First-principles data

Ti3Pd5 (P4/mmm) by DFT-HSE06 (remark: doubtful: it includes the strain energy of another functional's geometry) -> formation enthalpy -0.75 eV/atom
In6Se5S (P3m1) by r²SCAN+D3(BJ) -> formation enthalpy -0.67 eV/atom
CuNCO (P21/m) by rev-vdW-DF2 -> K_0 14 GPa
Ag4Mg5Al (P4/mmm) by DFT-r2SCAN -> volume 18.2 Å3/atom
Gd6CoPt7 (R-3) by PBE+U -> volume 21.2 Å3/atom
Mo2In2C (P63/mmc) by DFT-r2SCAN -> volume 16.7 Å3/atom
C3H5N3O8 (Cmc21) by DFT (LDA) (remark: doubtful) -> effective mass of electrons 6.87 m0
InSiTe3, sheet, +1.5% biaxial strain in its plane by DFT-r2SCAN -> hole effective mass (harmonic mean over directions) 0.375 m0, strain energy per atom 4.353 meV atom⁻¹, mean normal membrane stress (tension positive) 1.044 N/m